C2SiZr [P63mc] / GGA-PBE / volume: 13.4 Å³/atom
zuktamrurite (iron diphosphide) / GGA-PBE / volume: 12.8 Å³/atom
C2SiTa2Zr [P-3m1] / MACE-MPA-0 (machine-learned potential) / bulk modulus: 199 GPa
AlB5N6 [Amm2] / PBE+D2 (remark: doubtful: it includes the strain energy of another functional's geometry) / energy of formation: -1.01 eV/atom
TaMoN2 [Imm2] / GGA-PBE / volume: 10.6 Å³/atom
Cr2MoO9 [Cmmm] / GGA-PBE / density of states within about 0.4 eV of the Fermi level: 0.332 states/eV per atom / spin polarisation near the Fermi level: -14.99 % / largest spin moment on one atom: 0.123 μB
O5TaV [Cmmm] / r2SCAN+rVV10 / computed band gap: 0.00 eV
AlBi2FeO6 [R3], +2.4% uniaxial strain along [1-100] / RPBE (remark: not the ground state) / net moment: 0.50 μB/atom
N2NbTa [Imm2] / PET-MAD-S 1.6+D3(BJ) (machine-learned potential) / energy of formation: -1.40 eV/atom
rock-salt lithium bromide / PET-MAD-S 1.6 (machine-learned potential) / energy of formation: -1.84 eV/atom; vs experimental value: formation enthalpy = -83.9 kcal/mol (NaCl type, 298 K)
Br3Cl3Cs2Ge2 [P-4m2], at 1.5 GPa / SCAN / computed band gap: 0.73 eV
TiWMoAl [F-43m] / PET-OMat-S (machine-learned potential) / bulk modulus: 190 GPa
H4NiZn2 [Cmmm] / PET-OMat-S (machine-learned potential) / volume: 8.2 Å³/atom
IrSi4Ti3 [Pm], -3% uniaxial strain along [001] / PET-OMat-S (machine-learned potential) / volume: 14.4 Å³/atom
Mo2Si4TiZr [Pmm2] / revTPSS / density of states within about 0.2 eV of the Fermi level: 0.622 states/eV per atom
Mg3SSe2 [Imm2] / DFT-LDA / energy of formation: -1.26 eV/atom